Task: estimate the GGA-PBEsol result for K5AgO2Se (P4/mmm, #123).
Answer: CBM effective mass 0.54 mₑ

Task: estimate the WC result for Mg2HfGeO6 (R3, #146) (ε_[0001] = +3.6%, uniaxial).
Answer: CBM effective mass 0.42 mₑ